Relaxed structures from a DFT study of CH3C(CH)CH3 adsorbed on Mo/Si-terminated tetragonal MoSi2(110)

They can include metastable forms and reference structures, such as a clean host or a free molecule. Learned potentials proposed many of the starting structures, and made any amorphous part.

A slab (C4H7Mo28Si56), relaxed in rev-vdW-DF2 with the first 42 atoms held:
95
Lattice="12.0174 0 0 -6.0044 10.4182 0 0 0 25" pbc="T T F"
Si 10.746 0.245 6
Mo 8.155 0.744 6
Si 5.564 1.243 6
Si 3.021 1.733 6
Mo 0.43 2.232 6
Si 9.857 2.732 6
Si 7.314 3.222 6
Mo 4.723 3.721 6
Si 2.132 4.22 6
Si -0.411 4.71 6
Mo -3.002 5.209 6
Si 6.424 5.708 6
Si 3.881 6.198 6
Mo 1.29 6.697 6
Si -1.301 7.197 6
Si -3.844 7.686 6
Mo 5.583 8.186 6
Si 2.992 8.685 6
Si 0.449 9.175 6
Mo -2.142 9.674 6
Si -4.733 10.173 6
Mo 0 0 8.274
Si 9.426 0.499 8.274
Si 6.884 0.989 8.274
Mo 4.293 1.488 8.274
Si 1.702 1.988 8.274
Si -0.841 2.477 8.274
Mo 8.585 2.977 8.274
Si 5.994 3.476 8.274
Si 3.451 3.966 8.274
Mo 0.86 4.465 8.274
Si -1.731 4.964 8.274
Si 7.744 5.454 8.274
Mo 5.153 5.953 8.274
Si 2.562 6.452 8.274
Si 0.019 6.942 8.274
Mo -2.572 7.441 8.274
Si 6.854 7.941 8.274
Si 4.312 8.431 8.274
Mo 1.721 8.93 8.274
Si -0.871 9.429 8.274
Si -3.413 9.919 8.274
Mo 8.155 0.748 10.523
Si 3.027 1.73 10.542
Mo 0.431 2.243 10.543
Mo 4.724 3.717 10.521
Mo 9.012 5.212 10.51
Mo 1.293 6.7 10.519
Mo 5.585 8.181 10.509
Mo -2.139 9.671 10.506
Si 10.746 0.253 10.58
Si 5.565 1.239 10.571
Si 9.862 2.736 10.586
Si 7.313 3.221 10.567
Si 2.14 4.229 10.57
Si -0.402 4.704 10.588
Si 6.424 5.707 10.569
Si 3.878 6.202 10.574
Si -1.291 7.195 10.567
Si -3.843 7.686 10.564
Si 2.998 8.69 10.564
Si 0.45 9.179 10.562
Si -4.733 10.167 10.56
Mo 4.277 1.476 12.717
Mo 8.579 2.988 12.723
Mo 5.152 5.949 12.719
Mo -2.566 7.441 12.713
Mo 1.721 8.936 12.711
Mo 6.018 10.382 12.709
Si 9.401 0.499 12.848
Si 6.899 0.994 12.829
Si 1.72 1.974 12.753
Si 5.963 3.466 12.848
Si 3.489 3.958 12.822
Mo 0.859 4.487 12.807
Si -1.766 4.959 12.761
Si 7.765 5.458 12.826
Si 2.514 6.472 12.838
Si 0.06 6.945 12.84
Si 6.837 7.924 12.809
Si 4.335 8.412 12.815
Si -0.89 9.424 12.803
Si -3.399 9.896 12.804
Si -0.924 2.399 13.143
C 0.275 3.004 14.491
H 0.922 2.208 14.907
C 0.445 4.306 15.1
H -1.699 4.786 15.229
H 2.556 3.931 15.563
C -0.745 5.009 15.728
H -0.617 6.104 15.751
C 1.686 4.471 15.966
H 1.964 5.533 16.064
H -0.847 4.664 16.775
H 1.487 4.088 16.985

A slab (C4H7Mo28Si56), relaxed in rev-vdW-DF2 with the first 42 atoms held:
95
Lattice="12.0174 0 0 -6.0044 10.4182 0 0 0 25" pbc="T T F"
Si 10.746 0.245 6
Mo 8.155 0.744 6
Si 5.564 1.243 6
Si 3.021 1.733 6
Mo 0.43 2.232 6
Si 9.857 2.732 6
Si 7.314 3.222 6
Mo 4.723 3.721 6
Si 2.132 4.22 6
Si -0.411 4.71 6
Mo -3.002 5.209 6
Si 6.424 5.708 6
Si 3.881 6.198 6
Mo 1.29 6.697 6
Si -1.301 7.197 6
Si -3.844 7.686 6
Mo 5.583 8.186 6
Si 2.992 8.685 6
Si 0.449 9.175 6
Mo -2.142 9.674 6
Si -4.733 10.173 6
Mo 0 0 8.274
Si 9.426 0.499 8.274
Si 6.884 0.989 8.274
Mo 4.293 1.488 8.274
Si 1.702 1.988 8.274
Si -0.841 2.477 8.274
Mo 8.585 2.977 8.274
Si 5.994 3.476 8.274
Si 3.451 3.966 8.274
Mo 0.86 4.465 8.274
Si -1.731 4.964 8.274
Si 7.744 5.454 8.274
Mo 5.153 5.953 8.274
Si 2.562 6.452 8.274
Si 0.019 6.942 8.274
Mo -2.572 7.441 8.274
Si 6.854 7.941 8.274
Si 4.312 8.431 8.274
Mo 1.721 8.93 8.274
Si -0.871 9.429 8.274
Si -3.413 9.919 8.274
Mo 8.15 0.743 10.51
Mo 0.429 2.237 10.505
Mo 4.726 3.732 10.506
Mo 9.017 5.186 10.493
Mo 1.298 6.692 10.505
Mo 5.584 8.187 10.512
Si 10.733 0.249 10.553
Si 5.566 1.25 10.582
Si 3.026 1.746 10.574
Si 9.857 2.724 10.561
Si 7.309 3.218 10.559
Si 2.138 4.221 10.557
Si -0.415 4.709 10.559
Si 6.433 5.71 10.552
Si 3.885 6.205 10.562
Si -1.303 7.178 10.584
Si -3.839 7.671 10.594
Si 3.002 8.683 10.565
Si 0.447 9.165 10.57
Mo -2.148 9.665 10.643
Si -4.74 10.176 10.571
Mo 11.972 0.033 12.697
Mo 4.312 1.59 12.739
Mo 8.583 2.982 12.709
Mo 0.865 4.462 12.705
Mo 5.174 5.973 12.705
Mo 1.736 8.912 12.704
Si 9.389 0.498 12.817
Si 6.917 0.995 12.826
Si 1.665 2.002 12.79
Si -0.821 2.5 12.804
Si 5.983 3.505 12.793
Si 3.475 4.012 12.798
Si -1.75 4.941 12.796
Si 7.772 5.461 12.784
Si 2.554 6.452 12.812
Si 0.076 6.929 12.79
Mo -2.557 7.38 12.78
Si 6.841 7.97 12.81
Si 4.349 8.448 12.839
Si -0.761 9.455 12.944
Si -3.55 9.981 12.966
C -1.813 8.816 14.37
H 4.529 1.152 14.757
C -2.874 9.815 14.799
H -1.252 8.305 15.178
C 3.668 0.717 15.355
H -4.313 8.291 15.426
H 2.882 1.477 15.492
C -3.883 9.238 15.789
H -4.712 9.938 15.989
H 4.168 0.567 16.332
H -3.38 9.025 16.751

A slab (C4H7Mo28Si56), relaxed in rev-vdW-DF2 with the first 42 atoms held:
95
Lattice="12.0174 0 0 -6.0044 10.4182 0 0 0 25" pbc="T T F"
Si 10.746 0.245 6
Mo 8.155 0.744 6
Si 5.564 1.243 6
Si 3.021 1.733 6
Mo 0.43 2.232 6
Si 9.857 2.732 6
Si 7.314 3.222 6
Mo 4.723 3.721 6
Si 2.132 4.22 6
Si -0.411 4.71 6
Mo -3.002 5.209 6
Si 6.424 5.708 6
Si 3.881 6.198 6
Mo 1.29 6.697 6
Si -1.301 7.197 6
Si -3.844 7.686 6
Mo 5.583 8.186 6
Si 2.992 8.685 6
Si 0.449 9.175 6
Mo -2.142 9.674 6
Si -4.733 10.173 6
Mo 0 0 8.274
Si 9.426 0.499 8.274
Si 6.884 0.989 8.274
Mo 4.293 1.488 8.274
Si 1.702 1.988 8.274
Si -0.841 2.477 8.274
Mo 8.585 2.977 8.274
Si 5.994 3.476 8.274
Si 3.451 3.966 8.274
Mo 0.86 4.465 8.274
Si -1.731 4.964 8.274
Si 7.744 5.454 8.274
Mo 5.153 5.953 8.274
Si 2.562 6.452 8.274
Si 0.019 6.942 8.274
Mo -2.572 7.441 8.274
Si 6.854 7.941 8.274
Si 4.312 8.431 8.274
Mo 1.721 8.93 8.274
Si -0.871 9.429 8.274
Si -3.413 9.919 8.274
Mo 8.167 0.746 10.502
Mo 0.427 2.234 10.515
Mo 4.717 3.714 10.53
Mo 9.012 5.207 10.509
Mo 1.288 6.694 10.521
Mo 5.577 8.184 10.511
Mo -2.138 9.685 10.538
Si -4.738 10.177 10.543
Si 10.74 0.243 10.565
Si 5.557 1.236 10.586
Si 3.02 1.736 10.586
Si 9.859 2.734 10.563
Si 7.311 3.219 10.564
Si 2.128 4.221 10.573
Si -0.416 4.713 10.565
Si 6.423 5.709 10.566
Si 3.877 6.199 10.57
Si -1.301 7.208 10.581
Si -3.844 7.68 10.562
Si 2.99 8.682 10.559
Si 0.442 9.182 10.589
Mo 8.582 2.97 12.711
Mo 0.848 4.464 12.724
Mo 5.15 5.954 12.719
Mo -2.587 7.432 12.723
Mo 1.725 8.938 12.708
Si -3.441 9.867 12.737
Mo -6.002 10.413 12.701
Si 9.411 0.512 12.824
Si 6.909 0.968 12.758
Mo 4.288 1.528 12.836
Si 1.683 1.998 12.829
Si -0.808 2.463 12.82
Si 5.993 3.491 12.815
Si 3.457 3.955 12.83
Si -1.766 4.951 12.809
Si 7.766 5.443 12.814
Si 2.534 6.449 12.822
Si 0.037 6.94 12.835
Si 6.818 7.936 12.81
Si 4.328 8.445 12.816
Si -0.877 9.313 13.21
C 5.069 0.21 14.569
H 6.088 0.459 14.92
C 4.008 0.951 15.171
H -3.475 9.744 15.198
H 1.864 0.925 15.637
C 2.756 0.279 15.7
H 5.348 2.59 15.733
C 4.42 2.109 16.071
H 3.636 2.88 16.115
H 2.916 0.042 16.768
H 4.574 1.738 17.102

A slab (C4H7Mo28Si56), relaxed in rev-vdW-DF2 with the first 42 atoms held:
95
Lattice="12.0174 0 0 -6.0044 10.4182 0 0 0 25" pbc="T T F"
Si 10.746 0.245 6
Mo 8.155 0.744 6
Si 5.564 1.243 6
Si 3.021 1.733 6
Mo 0.43 2.232 6
Si 9.857 2.732 6
Si 7.314 3.222 6
Mo 4.723 3.721 6
Si 2.132 4.22 6
Si -0.411 4.71 6
Mo -3.002 5.209 6
Si 6.424 5.708 6
Si 3.881 6.198 6
Mo 1.29 6.697 6
Si -1.301 7.197 6
Si -3.844 7.686 6
Mo 5.583 8.186 6
Si 2.992 8.685 6
Si 0.449 9.175 6
Mo -2.142 9.674 6
Si -4.733 10.173 6
Mo 0 0 8.274
Si 9.426 0.499 8.274
Si 6.884 0.989 8.274
Mo 4.293 1.488 8.274
Si 1.702 1.988 8.274
Si -0.841 2.477 8.274
Mo 8.585 2.977 8.274
Si 5.994 3.476 8.274
Si 3.451 3.966 8.274
Mo 0.86 4.465 8.274
Si -1.731 4.964 8.274
Si 7.744 5.454 8.274
Mo 5.153 5.953 8.274
Si 2.562 6.452 8.274
Si 0.019 6.942 8.274
Mo -2.572 7.441 8.274
Si 6.854 7.941 8.274
Si 4.312 8.431 8.274
Mo 1.721 8.93 8.274
Si -0.871 9.429 8.274
Si -3.413 9.919 8.274
Si 10.754 0.245 10.546
Mo 8.157 0.756 10.536
Mo 0.434 2.231 10.515
Mo 4.713 3.73 10.501
Mo 9.015 5.2 10.53
Mo 1.29 6.696 10.507
Mo 5.589 8.184 10.508
Mo -2.139 9.671 10.524
Si 5.574 1.247 10.589
Si 3.022 1.733 10.562
Si 9.857 2.733 10.587
Si 7.316 3.212 10.584
Si 2.132 4.219 10.567
Si -0.41 4.711 10.569
Si 6.426 5.706 10.566
Si 3.879 6.201 10.56
Si -1.296 7.198 10.566
Si -3.84 7.687 10.566
Si 2.991 8.679 10.56
Si 0.453 9.187 10.584
Si -4.724 10.171 10.569
Si 9.434 0.45 12.741
Mo 4.295 1.498 12.706
Mo 0.864 4.466 12.719
Mo 5.145 5.949 12.713
Mo -2.568 7.432 12.717
Mo 1.736 8.917 12.72
Mo 6.015 10.413 12.709
Si 1.681 1.989 12.825
Si -0.817 2.485 12.829
Mo 8.596 3.013 12.833
Si 5.962 3.462 12.754
Si 3.47 3.965 12.817
Si -1.75 4.95 12.827
Si 7.747 5.477 12.824
Si 2.534 6.444 12.806
Si 0.046 6.934 12.808
Si 6.835 7.945 12.814
Si 4.341 8.418 12.801
Si -0.89 9.426 12.848
Si -3.381 9.916 12.834
Si 6.848 0.872 13.218
C 7.386 2.082 14.571
H 6.528 2.69 14.913
H 9.443 0.346 15.204
C 8.642 2.392 15.174
H 10.633 1.603 15.647
C 9.57 1.317 15.706
H 7.978 4.404 15.731
C 8.67 3.622 16.072
H -2.338 4.06 16.117
H 9.333 1.154 16.774
H 8.391 3.335 17.104

A slab (C4H7Mo28Si56), relaxed in rev-vdW-DF2 with the first 42 atoms held:
95
Lattice="12.0174 0 0 -6.0044 10.4182 0 0 0 25" pbc="T T F"
Si 10.746 0.245 6
Mo 8.155 0.744 6
Si 5.564 1.243 6
Si 3.021 1.733 6
Mo 0.43 2.232 6
Si 9.857 2.732 6
Si 7.314 3.222 6
Mo 4.723 3.721 6
Si 2.132 4.22 6
Si -0.411 4.71 6
Mo -3.002 5.209 6
Si 6.424 5.708 6
Si 3.881 6.198 6
Mo 1.29 6.697 6
Si -1.301 7.197 6
Si -3.844 7.686 6
Mo 5.583 8.186 6
Si 2.992 8.685 6
Si 0.449 9.175 6
Mo -2.142 9.674 6
Si -4.733 10.173 6
Mo 0 0 8.274
Si 9.426 0.499 8.274
Si 6.884 0.989 8.274
Mo 4.293 1.488 8.274
Si 1.702 1.988 8.274
Si -0.841 2.477 8.274
Mo 8.585 2.977 8.274
Si 5.994 3.476 8.274
Si 3.451 3.966 8.274
Mo 0.86 4.465 8.274
Si -1.731 4.964 8.274
Si 7.744 5.454 8.274
Mo 5.153 5.953 8.274
Si 2.562 6.452 8.274
Si 0.019 6.942 8.274
Mo -2.572 7.441 8.274
Si 6.854 7.941 8.274
Si 4.312 8.431 8.274
Mo 1.721 8.93 8.274
Si -0.871 9.429 8.274
Si -3.413 9.919 8.274
Mo 8.16 0.746 10.51
Mo 4.722 3.72 10.512
Mo 9.008 5.215 10.505
Mo 1.289 6.721 10.493
Mo 5.581 8.175 10.506
Mo -2.141 9.669 10.505
Si 10.745 0.238 10.583
Si 5.578 1.239 10.553
Si 3.029 1.731 10.571
Mo 0.437 2.242 10.644
Si 9.86 2.741 10.57
Si 7.304 3.224 10.565
Si 2.128 4.236 10.594
Si -0.408 4.729 10.584
Si 6.421 5.702 10.562
Si 3.874 6.197 10.552
Si -1.296 7.198 10.559
Si -3.849 7.685 10.557
Si 2.997 8.688 10.558
Si 0.449 9.183 10.561
Si -4.737 10.161 10.574
Mo 4.339 1.456 12.698
Mo 8.57 2.995 12.704
Mo 5.133 5.935 12.705
Mo -2.576 7.445 12.705
Mo 1.724 8.926 12.71
Mo 5.996 10.316 12.74
Si 9.395 0.495 12.827
Si 6.922 0.991 12.817
Si 5.958 3.459 12.839
Si 3.465 3.937 12.811
Mo 0.846 4.528 12.78
Si -1.787 4.979 12.79
Si 7.753 5.455 12.813
Si 2.535 6.447 12.783
Si 0.039 6.967 12.796
Si 6.832 7.895 12.798
Si 4.323 8.402 12.793
Si -0.89 9.407 12.805
Si -3.376 9.905 12.789
Si -0.95 2.453 12.942
Si 1.839 1.925 12.968
C 0.101 3.094 14.368
H 11.781 0.337 14.759
C 1.16 2.095 14.8
H -0.462 3.604 15.176
C 0.622 0.777 15.358
H 2.595 3.623 15.429
H 1.408 0.019 15.502
C 2.167 2.674 15.791
H 2.997 1.976 15.992
H 0.117 0.929 16.333
H 1.663 2.885 16.752
